Simulation summary

Within HSE06 on r2SCAN geometries, Ti interstitial in a-LaAlO3 (averaged over the lowest-energy site in each cell) (remark: not checked against measurements; a learned potential made the glass; charge or spin leaves the guest in some cells) is found to have an E(2+/+) - E_VBM of 4.26 eV and an E(+/0) - E_VBM of 4.93 eV. A Nb dopant on a Zr site in monoclinic ZrO2 in P2_1/c (charge -1, spin 1, about C1 symmetry, nucleus: Zr with 7 O at 2.07 to 2.26 Å, 3.43 Å from the atom with the most spin) was studied in hybrid DFT (HSE06) (remark: hardly checked against measurements for such a metal; the isotropic part is numerically unsure by about 3 MHz; the isotropic part lacks core polarization), where its zirconium-91 principal hyperfine coupling (smallest in magnitude) equals -3.11 MHz, its zirconium-91 principal hyperfine coupling (intermediate in magnitude) equals -3.59 MHz and its zirconium-91 principal hyperfine coupling (largest in magnitude) equals -3.88 MHz. Within rev-vdW-DF2, an ordered monolayer of the thiol C12H26S (R-SH → RS* + ½ H2, R = dodecyl) on unmodified aluminum (111) (coverage 3.63 molecules nm⁻², 1 per surface cell) is found to have a count of tail torsion angles in the gauche state of 0 per cell, an avg. no. of bonds to substrate of 2 per molecule and a mean molecule–substrate sulfur–aluminum bond distance of 2.45 Å. Within DFT-LDA, (In, Ta) co-doped BaZrO3 perovskite (1 In and 1 Ta on Zr sites per 8 f.u.) (lowest-energy arrangement found, stress-free, space group P-1, pseudocubic axes with a ≤ b ≤ c, single domain at 0 K, clamped strain) (remark: not checked against measurements; its symmetry isn't settled) is found to have a large-signal permittivity along a over ±1 MV/cm of 51.2, an a-axis polarisation induced by a field of 1 MV/cm of 4.45 μC/cm2 and a W_st (1 MV/cm, E ∥ a) of 2.21 J/cm³. Within LC-ωPBE-D3(BJ)/SMD//B3LYP-D4, the breaking of the Si-O bond in a cluster model of SiO2, SiF3-OSiH3, on reaction with HF2⁻ in the aqueous phase (3 additional explicit H₂O, etchant at 1 mol L⁻¹, alternative pathway (associative) rather than the lowest found) (remark: this method missed its lab check) is found to have a ΔG‡(25 °C, largest rise from reactants or any earlier minimum) of 27.7 kJ/mol. Within DFT (r2SCAN), GaN (P63mc) with As on 6.25% of the N sites (2.7×10²¹ cm⁻³) (periodic array of neutral dopants, at the undoped r2SCAN lattice) (remark: not checked against measurements) is found to have a mean stress-free linear lattice strain of 1.635 %, a Δc/c upon cell relaxation of 1.772 %, a basal-plane strain upon cell relaxation of 1.566 %, a Δa/a per unit doping concentration of 5.95 Å³ and a computed shift in band-gap energy when only the dopants' lattice strain is included of -0.336 eV. Within PBEsol on rescaled r2SCAN geometries, a free-standing 0.71 nm thick (0001) film of WC in P-6m2 (5 atomic layers thick, W-terminated top and bottom, top side covered with 6.8 ordered Cl adatoms per nm²) (remark: this method missed its lab check on elements' work functions) is found to have an average work function of the top and bottom surfaces of 4.23 eV. inward diffusion of N at the W(100) surface (1.2 N atoms/nm², from its most stable site on the surface to that up to 2.15 Å deep) was studied in BEEF-vdW on rescaled rev-vdW-DF2 geometries (remark: the same calculation in rev-vdW-DF2 missed its lab check), where its overall classical barrier height (ZPE excluded) equals 4.57 eV.